compound	system	method	remark	result
Mo(110) with its terrace covered by 0.9 Br per nm²	etch step *MoBr2 + *Br → MoBr3(g) (the Mo is an adatom, and takes Br from the terrace), 1.12 nm² surface cell	rev-vdW-DF2//r²SCAN+rVV10	not checked against measurements; other bonds change too; the open-shell product is less sure	overall reaction energy to the desorbed products 6.49 eV; ΔE_des of the gaseous product 5.95 eV
Al/Co-terminated CoAl(110) with O in a subsurface interstitial position	1.5 O nm⁻², minimum-energy site for 2.15 Å ≤ depth ≤ 4.3 Å	RPBE on rescaled rev-vdW-DF2 geometries	the same calculation in rev-vdW-DF2 missed its lab check on pure metals	absorption energy (O referenced to gas-phase H2O − H2, negative = exothermic) 2.51 eV; relative energy vs. surface O 2.96 eV
bare α-Al2O3(0001)	reaction Al(OCH3)* + CH3OH(g) → Al(OCH3)2* + H* (on O) at a top Al atom (originally bonded to 3 O), 1.37 nm² cell	HSE06-D3(BJ)//r²SCAN+rVV10	not checked against measurements	energy of reaction for ligand uptake -2.40 eV
near-interface dangling-bond defect on a Si atom bonded to three O atoms, in SiO2 on (001) silicon (model 3)	3.6 Å into the amorphous SiO2 from interface 2, total charge 0, reaction: Si• + HCl → Si-Cl + H	r²SCAN+rVV10	one path at one site in one model; the released atom ends up bonded, not free; not checked against measurements	energy of the initial state with respect to the neutral dangling bond plus free HCl -0.50 eV; energy of the transition state with respect to the neutral dangling bond plus free HCl -0.11 eV; reaction energy for infinitely separated reactants and products -0.61 eV
interstitial F in a non-crystalline In-Ga-Zn mixed oxide (In:Ga:Zn = 2:3:1 by moles of metal)	fluoride site at q = -1, bond lengths F–Ga 1.99 Å and F–In 2.10 Å, E_F at the CBM, referenced to ½F2	HSE06 hybrid DFT	a learned potential made the glass; not checked against measurements; one site in one model	formation energy in charge state -1 -2.94 eV
a-InGaZnO4 slab with 6.9 surface OH per nm²	reaction O-H* + Ru(tmm)(CO)3 → O-Ru(CO)3(tmm·H)* (Ru(tmm)(CO)3 = tricarbonyl(trimethylenemethane)ruthenium) at a full inhibitor layer of butanethiol (bound by BuSH + OH* → C4H9S* + H2O; 5.2 per nm²), lateral cell area 1.16 nm², under 10 Pa of gas	transition-state theory on rev-vdW-DF2//r²SCAN+rVV10	not checked against measurements; from a constrained structure, not a true saddle; one patch of a glass that a learned potential made; the final products' energy is unknown; the slab has a lower form; with estimated vibrations	log10(net TOF / s⁻¹) at 150 °C, without competing reactions -56.7; log10(net TOF / s⁻¹) at 250 °C, without competing reactions -46.1; log10(net TOF / s⁻¹) at 350 °C, without competing reactions -38.8
vacuum-separated HfO2 (111) slab containing 5 cation planes and constructed from the non-centrosymmetric orthorhombic structure (space group Pca2_1)	c as the polar axis, 2 surface oxygen exchanged one-for-one for NH on each side per 45 Å² cell	r²SCAN+rVV10	not checked against measurements	polar displacement in the middle of the film as a fraction of the bulk value, along the bulk displacement direction 79 %; magnitude of the cation off-centring relative to the anions, parallel to the surface, at the centre of the film 0.222 Å; u_cation − u_anion at the slab center, projected on the normal pointing to the positive face 0.079 Å
zinc oxide (ZnO)	Pt dopant on a Zn site, charge +2, spin 1, about C3v symmetry, nucleus: Zn with 4 O at 1.92 to 2.07 Å, 3.04 Å from the atom with the most spin, mean of 3 alike	HSE06 hybrid DFT	the ground state is unsure	⁶⁷Zn quadrupolar coupling constant C_Q 30.4 MHz; asymmetry parameter η 0.30; integrated spin magnetization in the atom's Voronoi volume -0.001 electrons; integrated s spin density inside the atomic PAW sphere -0.001 electrons; p contribution to the site's PAW-sphere spin magnetisation -0.002 electrons; N_d↑ − N_d↓ in the atom's PAW sphere 0.001 electrons
aqueous-phase reaction of F⁻ with SiH(GeH3)F-H (SiGe cluster model) that breaks the Si-H bond	associative pathway, 3 additional explicit waters, etchant concentration 1 mol/L	LC-ωPBE-D3(BJ)/SMD//B3LYP-D4	this method missed its lab check; no saddle was found, so a constrained structure stands in for it; in ωB97M-V/SMD it lies below a neighboring minimum, so is no barrier from that side	Gibbs free energy of the first transition state (Si-F bond formation) relative to the separated reactants at 25 °C 31.4 kJ/mol
Ga2O3 with an amorphous structure	O atom (bonded to 3 Ga; 2.99 Å from the defect) at an O vacancy holding one H (charge -1; as H on metal; the missing O was bonded to 3 Ga; nearest metals Ga at 1.5 Å, Ga at 1.7 Å, Ga at 2.2 Å, Ga at 2.9 Å and Ga at 3.4 Å)	LAK on r²SCAN geometries	such values missed their lab check; a learned potential made the glass; metals trap two of the electrons, and in HSE06 such forms are almost never as stable as charge +1; includes a lasting rearrangement of the glass	oxygen-17 quadrupolar coupling C_Q 3.28 MHz
aqueous [Sn(OH)4(H2O)2] complex	distorted octahedral, S = 0	ωB97M-V/SMD//B3LYP-D4 with no outer waters	-	IAO net charge q(Sn) 1.96 e; IAO group charge averaged over the hydroxide ligands -0.58 e; mean IAO charge of the aqua ligands 0.17 e; max q_IAO(H) 0.441 e
gaseous CO2	name: carbon dioxide	ωB97X-D3(BJ)	-	net atomic charge of carbon in the Hirshfeld scheme 0.35 e; q_Hirshfeld per O atom -0.18 e